First-principles data

| compound | space group | case | functional | remark | result |
|---|---|---|---|---|---|
| clean TiN(100) | - | surface Ti atom (bonded to 5 N, and to O of the adsorbate; level with the adsorbate-free surface's top heavy atom; one of 2 alike) beside reacted EtCOOH (split into C3H5O2 (on Ti) and H (on Ti)), adsorbed at an areal density of 0.86/nm² | r²SCAN on r²SCAN+rVV10 geometries | other products may be lower | Bader charge of Ti (ground state) 1.95 e; Bader charge of Ti (with the core hole, counting its charge) 1.57 e |
| bare C54-phase TiSi2(001) | - | surface Ti atom (bonded to 8 Si, and to Cl of the adsorbate; level with the adsorbate-free surface's top heavy atom; one of 3 alike) beside reacted SiHCl3 (split into Cl2HSi (on Si and Ti) and Cl (on Ti)), adsorbed at an areal density of 0.64/nm² | r²SCAN on r²SCAN+rVV10 geometries | the thin slab distorts; the surface is metastable, as it has a lower form; other products may be lower | Bader charge of Ti (ground state) 1.28 e; Bader charge of Ti (with the core hole, counting its charge) 0.88 e; range of the initial-state Ti 2p3/2 shifts over the like atoms (highest less lowest) 0.24 eV |
| anatase (TiO2) | - | H interstitial (H_i), charge +1, atom: Ti with 6 O at 1.90 to 2.18 Å, 2.6 Å from the defect | r2SCAN meta-GGA | - | Bader charge of Ti (ground state) 2.32 e; change in the Bader charge of Ti (from the perfect crystal) -0.01 e |
| bare (111)-oriented iridium surface | - | Ti atom (bonded to 4 F, and to Ir of the surface) of intact adsorbed TiF4, adsorbed at an areal density of 0.98/nm² | r²SCAN on r²SCAN+rVV10 geometries | - | Bader charge of Ti (ground state) 2.17 e; Bader charge of Ti (with the core hole, counting its charge) 1.85 e; adsorbate's gain of Bader electrons with the core hole (which overstates the charge transfer) 1.09 |
| single Ti atom on freestanding 1H-MoS2 monolayer with one S vacancy in the top S layer | - | at its adsorption site for approach from above | r²SCAN+rVV10 | - | Bader charge of Ti 1.20 e; Hirshfeld moment of Ti 0.00 μB; net spin moment 0 μB; shortest Ti-Mo distance 2.54 Å; shortest Ti-S distance 2.66 Å |
| beta-Si3N4 | P63/m | Ti on Si's site next to interstitial H, charge -1, atom: Ti with 1 H at 1.73 Å and 4 N at 1.91 to 1.99 Å, part of the defect | r2SCAN meta-GGA | - | Bader charge of Ti (ground state) 2.00 e |
| MIM structure with a monoclinic HfO2(010) dielectric and TiN(001) electrodes | - | Ti atom (bonded to 6 N at 2.07 to 2.17 Å; bonded to the added N; in the electrode's outer plane) at interstitial N (2.1 Å into the monoclinic HfO2(010) from the electrode's outer plane) in a stack | r2SCAN meta-GGA | one small model of the interface; the stack has a lower, rebuilt form; includes a wider rearrangement of the stack; atoms move off their sites | Bader charge of Ti (ground state) 1.92 e |